Formula  System  Theory  Remark  Result
transition state for the gas-phase ligand-exchange reaction SiH₂F₂ + AlH₃ → SiH₃F + AlH₂F  singlet reaction channel  ωB97X-D3(BJ)  -  Al-F distance (forming bond) 1.79 Å; Al-F Mayer bond order (forming bond) 0.63
reconstructed OH-terminated amorphous Al₂O₃ surface with 5.4 HF/nm² added  recoil ejection of AlF2 from the surface, single trajectory, 10.2 eV kick to the whole AlF₂ group along the outward normal (2 Al-O and 1 Al-F surface bonds, Al 1.29 Å below the topmost atom), 1.11 nm² cell at 0 K, fragment taken as the kicked atoms with the ligands they carried, less any lost on the way  r2SCAN molecular dynamics  may be off, as the trajectory didn't conserve energy well; a learned potential made the glass  magnetic moment within the departing fragment's atomic spheres (at 10.3 fs) 0.00 μB; magnetic moment within the departing fragment's atomic spheres (at 20.8 fs) 0.00 μB; magnetic moment within the departing fragment's atomic spheres (at 32.8 fs) 0.00 μB; magnetic moment within the departing fragment's atomic spheres (at 47.8 fs) 0.00 μB; magnetic moment within the departing fragment's atomic spheres (at 65.8 fs) 0.00 μB; magnetic moment within the departing fragment's atomic spheres (at 98.17 fs) 0.00 μB